First-principles data

- InGaZnO₄ (amorphous, low density, 4.75 g/cm³), Ga atom (bonded to 4 O; 3.74 Å from the defect) at interstitial H (charge -1; as a hydroxyl; nearest metals Zn at 2.6 Å, In at 2.8 Å, In at 2.8 Å, Zn at 2.9 Å and Zn at 3.1 Å): LAK on r2SCAN geometries (remark: such values missed their lab check; a learned potential made the glass; it may ionize in a larger cell; metals trap two of the electrons, and in HSE06 such forms are almost never as stable as charge +1) quadrupole coupling C_Q of ⁷¹Ga -17.8 MHz